First-principles data

| formula | symmetry | case | theory | remark | γ_surf [J/m²] |
|---|---|---|---|---|---|
| ThTiN2 | Pmmn | (103) surface | r²SCAN | - | 1.50 |
| (011̄3) CeO₄Th surface | P3̄m1, no. 164 | - | r2SCAN+rVV10 | - | 1.31 |
| (110) AsSe₃Y₃ surface | Pm3̄m, no. 221 | - | r2SCAN+rVV10 | - | 0.86 |
| (221) As₈In₂Mg₃Sn₃ surface | P4̄2m, no. 111 | - | r2SCAN+rVV10 | perhaps lowered by a distortion | 0.82 |